First-principles data

Within PBEsol, TiTaC2 (R-3m) is found to have a density of states within about 0.2 eV of the Fermi level of 0.293 states/eV per atom, a mean Fermi velocity of 6.799 10⁵ m/s, a shear modulus (Hill average) of 222.0 GPa, a Young's modulus (Hill average) of 534.9 GPa, an elastic constant C11 of 594.6 GPa and an elastic constant C12 of 146.6 GPa. AlCNb2 MAX phase (under 2 GPa) was studied in PBE, where its density of states within about 0.2 eV of the Fermi level equals 0.400 states/eV per atom. cubic intermetallic LiAu5 (F-43m) was studied in r²SCAN, where its density of states within about 0.2 eV of the Fermi level equals 0.189 states/eV per atom. Within PBE, hexagonal titanium diboride (P6/mmm) (using the MgB2 cell parameters) is found to have a density of states within about 0.2 eV of the Fermi level of 0.140 states/eV per atom.